compound  space group  method  r2SCAN phonon thermal conductivity in the a direction at 300 K from Boltzmann transport theory [W/m·K]  κ_ph(300 K) parallel to b from the Peierls–Boltzmann equation at the r²SCAN level [W/m·K]  c-axis phonon thermal conductivity κ_ph at T = 300 K (Boltzmann transport equation, r²SCAN meta-GGA) [W/m·K]  Λ at κ_cum/κ_L = 0.5 (r2SCAN phonon BTE, 300 K) [nm]  isotopically pure average lattice thermal conductivity at 300 K (r2SCAN, BTE) [W/m·K]  r2SCAN BTE 4ph share of heat-carrying phonon scattering at T = 300 K [%]
ordered Cd0.25Zn0.75O  #156  r2SCAN meta-GGA  15.33  15.33  7.17  29.8  13.37  16.0